Calculated properties

Within HSE06 hybrid DFT, gamma-stannous fluoride is found to have a computed E_gap of 4.20 eV.
Within DD-r²SCANH with spin-orbit coupling, tetragonal Nb3Ba2TlO10 [P4/mmm] is found to have a bandgap difference (lowest direct − fundamental, DD-r2SCANH) of 0.36 eV.